{"compound": "I4/mmm Ca4Sb2O(001) on Fm-3m BaS(100)", "method": "r2SCAN+rVV10 with HSE06 band edges", "valence band lineup (Ca4Sb2O measured from BaS) [eV]": 2.65, "conduction band lineup (Ca4Sb2O measured from BaS) [eV]": 0.95}
{"compound": "R-3m Bi2Se3(0001) on Cmcm DyCl3(001)", "method": "r2SCAN+rVV10 with HSE06 band edges", "remark": "4f levels left out", "valence band lineup (Bi2Se3 measured from DyCl3) [eV]": 2.78}
{"compound": "Pm-3m PbTiO3(110) on Pnma Ca3SiO(100)", "method": "r2SCAN+rVV10 with HSE06 band edges", "valence band lineup (PbTiO3 measured from Ca3SiO) [eV]": -2.89, "conduction band lineup (PbTiO3 measured from Ca3SiO) [eV]": -0.74}
{"compound": "Cu2O(111)/SrZnO2(001) heterojunction", "method": "r2SCAN+rVV10 with HSE06 band edges", "valence band lineup (Cu2O measured from SrZnO2) [eV]": 1.81, "conduction band lineup (Cu2O measured from SrZnO2) [eV]": -0.09}
{"compound": "ZnGa2O4(100)/FeGa3(001) heterojunction", "method": "r2SCAN+rVV10 with HSE06 band edges", "valence band lineup (ZnGa2O4 measured from FeGa3) [eV]": -3.26, "conduction band lineup (ZnGa2O4 measured from FeGa3) [eV]": 0.24}
{"compound": "CuCl(110)/SiGe(110) heterojunction, lattice match 2", "method": "r2SCAN+rVV10 with HSE06 band edges", "remark": "this method missed its lab check", "valence band lineup (CuCl measured from SiGe) [eV]": -0.76, "conduction band lineup (CuCl measured from SiGe) [eV]": 0.59}
{"compound": "YNbO4(010)/Ta2O5(111) heterojunction", "method": "r2SCAN+rVV10 with HSE06 band edges", "valence band lineup (YNbO4 measured from Ta2O5) [eV]": -0.19, "conduction band lineup (YNbO4 measured from Ta2O5) [eV]": 0.31}
{"compound": "P213 ZrOS(110) on Pnma SrHfO3(001)", "method": "r2SCAN+rVV10 with HSE06 band edges", "valence band lineup (ZrOS measured from SrHfO3) [eV]": 1.69, "conduction band lineup (ZrOS measured from SrHfO3) [eV]": -0.57}
{"compound": "BiF3(101)/Ba3W2O9(11-23) heterojunction", "method": "r2SCAN+rVV10 with HSE06 band edges", "valence band lineup (BiF3 measured from Ba3W2O9) [eV]": -1.02}
{"compound": "Pb2ZrTiO6(110) [perovskite (100)]/Ga2AsP(100) [zincblende (110)] heterojunction", "method": "r2SCAN+rVV10 with HSE06 band edges", "valence band lineup (Pb2ZrTiO6 measured from Ga2AsP) [eV]": -2.29}
{"compound": "InN(11-20)/V2Se9(110) heterojunction", "method": "r2SCAN+rVV10 with HSE06 band edges", "valence band lineup (InN measured from V2Se9) [eV]": -0.39, "conduction band lineup (InN measured from V2Se9) [eV]": -1.24}
{"compound": "SrMg2Bi2(0001)/SrHfO3(010) heterojunction", "method": "r2SCAN+rVV10 with HSE06 band edges", "valence band lineup (SrMg2Bi2 measured from SrHfO3) [eV]": 4.56, "conduction band lineup (SrMg2Bi2 measured from SrHfO3) [eV]": -0.62}
{"compound": "Ag2O3(110)/cubic GeTe(111) heterojunction", "method": "r2SCAN+rVV10 with HSE06 band edges", "valence band lineup (Ag2O3 measured from GeTe) [eV]": -1.88, "conduction band lineup (Ag2O3 measured from GeTe) [eV]": -0.46}
{"compound": "BeTe(110)/CuAlSe2(110) heterojunction", "method": "HSE", "valence band lineup (BeTe measured from CuAlSe2) [eV]": 0.61}
{"compound": "Th2N2Te(101)/InN(10-10) heterojunction", "method": "r2SCAN+rVV10 with HSE06 band edges", "valence band lineup (Th2N2Te measured from InN) [eV]": 1.24, "conduction band lineup (Th2N2Te measured from InN) [eV]": 2.60}
{"compound": "R3m MoS2(0001) on I-42m Cu2HgSiTe4(103)", "method": "r2SCAN+rVV10 with HSE06 band edges", "valence band lineup (MoS2 measured from Cu2HgSiTe4) [eV]": -0.73, "conduction band lineup (MoS2 measured from Cu2HgSiTe4) [eV]": -0.02}